Simulation summary

rev-vdW-DF2//r2SCAN+rVV10 predicts that the reaction O(g) → O(surface) on O-adsorbed GaAs(110) (θ = 8.9 O/nm², initially adsorbate-free surface) (1.35 nm² cell) (remark: r2SCAN+rVV10 missed its lab check on metals; a rebuilt layer, which a real surface needn't reach) has a mean reaction energy between zero coverage and this coverage of -5.56 eV. DD-PBE0 on HSE06 geometries gives a Ti–H defect pair (Ti_Hf–H_i) in ordered Hf0.5Zr0.5O2 (space group Pc) (polar orthorhombic phase, Hf and Zr in alternate (001) planes, charge -2, spin 1/2, about C1 symmetry, nucleus: Zr with 7 O at 2.05 to 2.25 Å, 3.42 Å from the atom with the most spin) (remark: hardly checked against measurements for such a metal; the isotropic part lacks core polarization) a b(⁹¹Zr) (axial hf coupling, A∥ = a + 2b) of 0.19 MHz.